Computed values

the gas-phase reaction AlHMe2 + H2O → AlMe2(OH) + H2 was studied in CCSD(T)//PBE0-D3(BJ) (remark: not checked against measurements), where its heat of reaction at 298 K (ΔH, negative if exothermic) equals -133.2 kJ mol⁻¹.

Within PW6B95-D3(BJ)//ωB97X-D3(BJ), the gas-phase reaction Zr(N(CH3)2)4 + cyclo[CH2SiH2CH2SiH2] → Zr(CH2SiH2CH2SiH2N(CH3)2)(N(CH3)2)3 (second reactant: a molecular model of a carbosilane ring of two Si; surface modeled: a low-k organosilicate) (remark: not checked against measurements; the new group bends back onto the metal, which a surface may not allow) is found to have a heat of reaction ΔH at 298 K of -81.4 kJ mol⁻¹.

Within PBE0-D3(BJ)//ωB97X-D3(BJ), the gas-phase reaction Mo(cyclo[CH2CHCHCHCHCHCH])(CO)2 + Si(OH)(NH2)3 → MoH(cyclo[CH2CHCHCHCHCHCH])(OSi(NH2)3)(CO)2 (second reactant: a molecular model of a silanol on nitride; surface modeled: silicon nitride) (remark: not checked against measurements) is found to have a heat of reaction ΔH at 298 K of -46.5 kJ mol⁻¹.

the gas-phase reaction Sn(NMe2)2 → SnH(NMe2) + MeN=CH2 was studied in ωB97M(2)//PBE0-D3(BJ) (remark: not checked against measurements), where its heat of reaction at 298 K (ΔH, negative if exothermic) equals 128.8 kJ mol⁻¹.

Within PBE0-D3(BJ), the gas-phase reaction MoOBr → MoO + Br (remark: not checked against measurements) is found to have a ΔH_rxn at 298 K of 397.9 kJ mol⁻¹ and a reaction entropy at 298 K and 1 bar of 105 J/(mol K).

the gas-phase reaction Si(CH3)3(NHSi(CH3)3) + HOSiH2OSiH2OH → Si(CH3)3(OSiH2OSiH2OH) + Si(CH3)3(NH2) (second reactant: a molecular model of a pair of neighbouring silanols; surface modeled: silica) was studied in r²SCAN-D4//ωB97X-D3(BJ) (remark: not checked against measurements), where its heat of reaction ΔH at 298 K equals -59.0 kJ mol⁻¹.

the gas-phase reaction AsEt3 → AsHEt2 + C2H4 was studied in ωB97M(2)//PBE0-D3(BJ) (remark: not checked against measurements), where its heat of reaction at 298 K (ΔH, negative if exothermic) equals 112.7 kJ mol⁻¹.

Within PBE0-D3(BJ)//ωB97X-D3(BJ), the gas-phase ligand exchange RhCl3 + AlH(CH3)2 → RhHCl2 + Al(CH3)2Cl (remark: not checked against measurements; a ground state's spin is unsure) is found to have a heat of reaction ΔH at 298 K of -197.9 kJ mol⁻¹.